Computed values

1. Li3Nd2BiTe2O12 (I41/acd, No. 142): DFT (r2SCAN) shear modulus of elasticity 65 GPa, Young's modulus 165 GPa
2. MoIr (P-6m2, No. 187): DFT (r2SCAN) shear modulus of elasticity 162 GPa, Young's modulus 417 GPa
3. Sr3Ta2O8 (I41/a, No. 88): DFT (r2SCAN) shear modulus of elasticity 52 GPa, Young's modulus 135 GPa
4. Mg3Ga2Al2B8 (P-3m1): DFT (r2SCAN) shear modulus of elasticity 97 GPa, Young's modulus 237 GPa
5. K2Pt2Ge (C2221, No. 20): DFT (r2SCAN) shear modulus of elasticity 21 GPa, Young's modulus 54 GPa
6. Tl2PdAs4Se6S2 (P-1): r2SCAN+rVV10 shear modulus of elasticity 10.7 GPa, Young's modulus 28 GPa
7. Nb5TcNi2B6 (Amm2): DFT (r2SCAN) shear modulus of elasticity 194 GPa, Young's modulus 473 GPa
8. TbFe4As3 (C2/m, No. 12): DFT (r2SCAN) shear modulus of elasticity 46 GPa, Young's modulus 119 GPa
9. Ra2Pd2Au (Cmce, No. 64): DFT (r2SCAN) shear modulus of elasticity 16 GPa, Young's modulus 43 GPa
10. CuPdTe2 (P-3m1, No. 164): DFT (PBEsol) shear modulus of elasticity 28 GPa, Young's modulus 76 GPa
11. VCr2Ge (Fm-3m, No. 225): DFT (r2SCAN) shear modulus of elasticity 113 GPa, Young's modulus 276 GPa
12. RuO2 (P42/mnm): DFT (r2SCAN) shear modulus of elasticity 109 GPa, Young's modulus 288 GPa